First-principles data

We ran DFT-PBEsol on AlPd₂Ca in Pmmn and found that its arithmetic mean of the Voigt and Reuss shear moduli is 24.58 GPa, its Hill Young's modulus E_H is 64.89 GPa, its Poisson's ratio ν_H in the Hill approximation is 0.320, its longitudinal wave speed c_L in a polycrystal is 3.948 km/s, its shear sound speed (polycrystalline) is 2.031 km/s and its Debye temperature Θ_D from the average sound velocity is 251.6 K.
When Cd₅S₂Se₃ in R3̄m is calculated with DFT (LDA), the formation enthalpy is -0.50 eV atom⁻¹.
When Ag₂WS₄ (silver tungsten sulfide) in I4̄2m is calculated with r2SCAN+rVV10, the lowest optical phonon frequency at Γ (imaginary shown as negative) is 47.52 cm⁻¹.
When MgK2ZnH4F2 in I4/mmm is calculated with PBEsol+D3(BJ), the formation enthalpy is -1.15 eV atom⁻¹.
When CaZrHf2O7 in C2 (+2% biaxial strain in the (001) plane) is calculated with HSE06+BSE, the E_B of the lowest-lying direct exciton is 0.895 eV, the optical gap (lowest bright exciton) is 5.303 eV and the RI at 589 nm (incl. excitons) is 2.013.
We ran MACE-MPA-0 (machine-learned potential) on Cd3Sn2Se2Te3 in R3m and found that its average volume per atom is 28.3 Å³/atom.
When Cd₂Ti₃ in R3̄m is calculated with WC, the net spin moment is 0.42 μ_B/atom.
We ran DFT-PBEsol on CdZnHgMgTe₄ in Cm ((010) in-plane biaxial strain of -1%) and found that its average volume per atom is 32.1 Å³/atom.
We ran DFT-PBEsol on Sc₆Mg₂N in Fm3̄m (remark: doubtful: the average over energy may be far from the value at the Fermi level itself, and can even change the other way) and found that its DOS within ~0.2 eV of E_F is 1.130 states/eV per atom.
We ran r2SCAN+D3(BJ) on LuRb₂CsI₆ in R3 (remark: doubtful) and found that its hole effective mass (harmonic mean over directions) is 5.523 m_e.
When TiO₂ (titanium dioxide) in Pa3̄ (cell parameters taken from GeO₂) is calculated with DFT-PBEsol, the orientationally averaged electronic relative permittivity ε_r,∞ is 9.559, the direction-averaged n(0) is 3.092 and the birefringence n_∥ − n_⊥ relative to the optic axis is 0.000. Experimentally, unstrained TiO2 (phase not stated) has a refractive index of 2.9 (at 488 nm, 298 K). Experimentally, unstrained TiO2 (rutile, P42/mnm) has an electronic permittivity of 7.37 (weighted mean over directions) and a size of the birefringence of 0.28 (at 589 nm).
We ran hybrid DFT (HSE06) on TaIr4Al5 in P4/mmm and found that its DOS within ~0.2 eV of E_F is 0.146 states/eV per atom.
We ran PET-OMat-S (machine-learned potential) on Zn₂NaRbAs₂ in P3̄m1 and found that its incompressibility is 32 GPa.
When BaFCl in P6̄m2 is calculated with hybrid DFT (HSE06), the calculated lowest direct bandgap is 6.265 eV.
When TaCa₂NO₃ in Cmcm (cell parameters taken from Sr₂TaNO₃) is calculated with evGW0@PBEsol, the calculated lowest direct bandgap is 2.068 eV.
When W₅Nb₃ in Pmm2 is calculated with DFT (r2SCAN), the average volume per atom is 16.9 Å³/atom.